[rev-vdW-DF2] BHN(C(CH3)(NCH3))(CH3) adsorbate on the Ru(10-15) slab (remark: this method missed its lab check; a bond is so stretched that an adsorbate may be little more than its pieces): formation energy relative to BH3(g), NH3(g), CH4(g) and H2(g) = -0.17 eV
[r2SCAN+rVV10] amorphous Ta2O5 with 4.7 OH per nm², MoOF4 adsorbed, 1.27 nm² cell (remark: includes a surface proton's move; one patch of a glass that a learned potential made; the slab has a lower form): shortest distance from the molecule's Mo to the surface's O = 1.85 Å, shortest distance from the molecule's F to the surface's H = 1.41 Å, maximum adsorption-induced Mo–F bond stretching in the molecule = 15 %, net charge of the adsorbed molecule by Bader charge analysis = -0.46 e
[scalar-relativistic MP2] two-atom system of uncharged He and Cs in free space, lowest electronic state found, relative to the separated-atom limit (remark: not checked against measurements; less sure, as one determinant describes the pair poorly): pair interaction energy at an interatomic distance of 0.1 Å = 7346.2 eV
[optB88-vdW//r2SCAN+rVV10] amorphous SiO2 with 4.1 OH per nm², reaction butanal → C4H8O* (in which the surface's O-Si bond parts), 1.45 nm² cell (remark: r2SCAN+rVV10 missed its lab check on barriers; one patch of a glass that a learned potential made; the slab has a lower form): Ea from the adsorbed state = 1.96 eV, apparent barrier (transition state vs. separated reactants) = 0.60 eV
[HSE06 on r2SCAN+rVV10 geometries] t-ZrO2 (001) slab in vacuum (P42/nmc, 7 cation layers), bare slab, Miller indices for a 3.6 × 3.6 × 5.2 Å cell (remark: not checked against measurements; the k-mesh can miss a band edge): ionisation energy I (mean of top and bottom faces) = 8.32 eV, mean of the top- and bottom-surface EAs = 3.33 eV, theoretical bandgap energy (counting any surface states) = 5.0 eV
[HSE] 4H-carborundum, Ru replacing Si, most stable geometry for each charge state (remark: not checked against measurements): E(0/+1) - E_VBM = 0.70 eV, pressure coefficient of the (+1/0) charge transition level with respect to the valence band edge = 5 meV/GPa, rate of change with pressure of EC − ET for the (+1/0) level = -2 meV/GPa
[PBEsol on rescaled r2SCAN geometries] nickel disilicide in No. 225, suspended (111)-oriented film, 1.24 nm in thickness,, 12-atomic-layer slab, Si-terminated on both sides, unrelaxed spacing of 0.78 Å to the subsurface Ni layer, ordered F adlayer of 8 atoms/nm² on the top surface (remark: not checked against measurements): surface binding energy per adsorbed F atom with respect to ½ F2 (negative if favourable, not ZPE-corrected) = -3.99 eV
[rev-vdW-DF2] HiPr-amd adsorbed on Ni/Si-terminated NiSi(111), HiPr-amd: N,N'-diisopropylacetamidine (remark: this method missed its lab check on binding energies): ΔG_ads (harmonic approximation, 200 °C, 10 Pa) = -0.68 eV, ΔG_ads (harmonic approximation, 300 °C, 10 Pa) = -0.34 eV, ΔG_ads (harmonic approximation, 400 °C, 10 Pa) = -0.01 eV
[r²SCAN] amorphous InGaZnO4 (cooled at 270 K/ps), Zn atom (with a share of the trapped electrons; neighbours O at 2.13, 2.15, 2.17 and 2.18 Å; nearest metal In at 2.64 Å; 2.59 Å from the defect) at interstitial H (charge -1; as a hydroxyl; nearest metals Ga at 2.5 Å, Ga at 2.6 Å, Zn at 2.6 Å, Ga at 2.8 Å and Zn at 2.9 Å) (remark: not checked against measurements; a learned potential made the glass; it may ionize in a larger cell; metals trap two of the electrons, and in HSE06 such forms are almost never as stable as charge +1; without the cell's charged background, about 0.2 eV higher per unit of positive charge; with the core hole its sign may differ): initial-state zinc 1s core-electron binding energy minus its mean value in the film without defects = 0.82 eV, Zn 1s binding energy shift without final-state effects, relative to the same atom in the absence of the defect = 0.43 eV
[r2SCAN+rVV10] tetragonal (P42/nmc) Hf0.5Zr0.5O2 with Al on 3.12% of the cation sites, Ga on 3.12% of the cation sites and compensating vacancies on 1.56% of the O sites, stress-free, one quasi-random Hf15Zr15AlGaO63 cell (remark: this method missed its lab check): ΔE relative to the polar Pca2_1 phase = 10.8 meV per formula unit
[scalar-relativistic r2SCAN] an isolated pair of neutral Ne and Zr atoms, lowest electronic state found, classical scattering by the repulsive part of the potential, Ne striking Zr at rest, by laboratory energy (remark: not checked against measurements): elastic stopping cross section at 122 eV = 112 eV Å², elastic stopping cross section at 366 eV = 193 eV Å², elastic stopping cross section at 1221 eV = 325 eV Å², elastic stopping cross section at 3664 eV = 443 eV Å²
[PBEsol on rescaled r2SCAN geometries] titanium monosilicide in No. 62, freestanding [001]-oriented nanowire, 0.48 nm in diameter,, 6 atoms per unit cell, composition Ti3Si3, T = 300 K, transport along the wire axis (remark: not checked against measurements; partly reconstructed from the ideal cut; functionals differ widely on its moments): ballistic conductance = 1.90 G₀, G_ballistic/A = 0.837 ×10¹⁵ S/m², ballistic G/A as a fraction of the bulk value = 3.41, conductivity normalised by its bulk value at the same constant τ = 2.88
[RPBE ΔSCF on r2SCAN+rVV10 geometries] Mo(110) with half a monolayer of O adsorbed at three-fold hollows in a (2×1) pattern, surface Mo atom (bonded to H, O and 10 Mo, and to S of the adsorbate; 1.1 Å below the adsorbate-free surface's top heavy atom) beside reacted MeSH (split into CH3S (on Mo) and H (on Mo)), surface concentration Γ = 0.89 nm⁻² (remark: its lab check passed, but had no case like this; other products may be lower): binding energy of the Mo 3d5/2 photoemission line (zero at the Fermi level, calibrated using one measured line) = 228.14 eV, Mo 3d5/2 relative binding energy (substrate line set to zero) = 0.24 eV
[transition-state theory with Eckart tunneling on ωB97M-V//ωB97X-D3(BJ)] gas-phase abstraction from HfF4 by CH3 to form HfF3 and CH3F (remark: not checked against measurements; strong spin-orbit coupling is left out): log₁₀[k∞(100 °C)/(cm³ molec⁻¹ s⁻¹)] = -41.4, log₁₀[k∞(200 °C)/(cm³ molec⁻¹ s⁻¹)] = -35.2, log₁₀[k∞(300 °C)/(cm³ molec⁻¹ s⁻¹)] = -31.1, log₁₀[k∞(400 °C)/(cm³ molec⁻¹ s⁻¹)] = -28.2
[PBEsol on HSE06 geometries] monoclinic hafnium(IV) oxide, defect pair of F replacing O and a H interstitial defect, charge -1, spin 1/2, on the O site with 3 Hf at a mean 2.08 Å, about C1 symmetry, nucleus: H with 2 Hf at 2.00 to 2.05 Å, 1 F at 2.14 Å and 3 O at 2.20 to 2.25 Å, part of the defect, 3.11 Å from the atom with the most spin (remark: this charge is never the stable one): isotropic ¹H HFCC a_iso = -0.32 MHz, ¹H anisotropic hyperfine constant b (A∥ = a + 2b) = 0.78 MHz, atomic spin population (Voronoi partitioning) = 0.001 electrons
[GGA-PBEsol] TiN in Fm-3m, randomly placed O atoms on N sites, 12.0 per 100 lattice sites, or 24% of the N sites: typical dNN(O–O) = 2.92 Å, typical separation of O from its nearest N neighbour = 2.94 Å, typical separation of O from its nearest Ti neighbour = 2.12 Å, typical dNN(N–N) = 2.96 Å, typical separation of N from its nearest Ti neighbour = 2.04 Å, typical dNN(Ti–Ti) = 2.86 Å
[GGA-PBEsol] wz-AlN with a cation-site Ga concentration of 50%, fully relaxed Al24Ga24N48 supercell, one special quasi-random structure: piezoelectrically stiffened longitudinal sound velocity along the c axis = 9.08 km s⁻¹
[r2SCAN with semicore states] amorphous oxide with a metal composition of In:Ga:Zn = 2:1:3, O atom (bonded to 3 In and 1 Zn at 2.00 to 2.19 Å), no defects, quench #1 (remark: such values missed their lab check; a learned potential made the glass): ¹⁷O QCC (C_Q) = 1.89 MHz
[B2GP-PLYP-D3(BJ)//ωB97X-D3(BJ)] gaseous IrCp(C2Me2)(CO), name: (2-butyne)(carbonyl)(cyclopentadienyl)iridium (remark: not checked against measurements): ionisation energy (vertical) = 7.36 eV, adiabatic ionisation energy = 6.93 eV, EA (adiabatic, to the rearranged anion) = 0.14 eV, E(neutral) − E(anion) at the rearranged anion geometry = 1.95 eV
[r2SCAN + Boltzmann transport] LiCu2Si in Fm-3m (remark: this method missed its lab check): phonon-limited electrical resistivity at 295 K = 5.31 μΩ-cm, phonon-limited electrical resistivity at 373 K = 6.95 μΩ-cm, phonon-limited electrical resistivity at 673 K = 13.0 μΩ-cm
[harmonic transition-state theory on optB88-vdW//rev-vdW-DF2] dissociation of adsorbed cyclo[CH2CH2CH2CH2CH2CH2] into cyclo[CH2CH2CH2CH2CH2CH]* and H* on Rh(111) (remark: the same calculation in rev-vdW-DF2 missed its lab check on barriers): lg(k_fwd/s⁻¹) at 200 °C = 6.0, lg(k_fwd/s⁻¹) at 300 °C = 7.2, lg(k_fwd/s⁻¹) at 400 °C = 8.0, log10 of the reverse reaction rate per site in s⁻¹ at unit coverages and 300 °C = 7.9, base-10 logarithm of the reactive sticking coefficient at 300 °C = -0.9
[r2SCAN+rVV10] Ca/Ge co-substituted wurtzite AlN with cation-site fractions of 4.17% Ca and 4.17% Ge, fully relaxed, single Al44Ca2Ge2N48 SQS, single domain (remark: not checked against measurements): piezoelectric coefficient e33 = 1.48 C/m², piezoelectric coefficient e31 = -0.58 C/m², piezoelectric coefficient e15 = -0.34 C/m², piezoelectric stress constant e31,f of a clamped thin film = -1.03 C/m²
[rev-vdW-DF2 with HSE06 band edges] Al7 B1 N8 in No. 8, Zn interstitial defect, chemically ordered alloy, elemental reservoirs (Δμi = 0 for all species) (remark: a lower state may be missing; not checked against measurements): formation energy for EF in the middle of the band gap = 3.81 eV, ground-state defect charge for EF − EV = Eg/2 = 2 e
[transition-state theory on ωB97M-V//r2SCAN+rVV10 with a CCSD(T) cluster correction] Si(111), with one H on each top Si atom, etch step (*Si)3SiH + H2O(g) + H2O(g) → (*Si)3Si(OH) + H2(g) + H2O(g) (H2O replacing H, with a second H2O as the proton's relay), 1.15 nm² cell (remark: r2SCAN+rVV10 missed its lab check on barriers): log10 of the rate coefficient in s⁻¹ for crossing the activation barrier from the adsorbed state, 25 °C = -14.3, log10 of the rate coefficient in s⁻¹ for crossing the activation barrier from the adsorbed state, 250 °C = -4.0, log10 of the rate coefficient in s⁻¹ for crossing the activation barrier from the adsorbed state, 600 °C = 1.3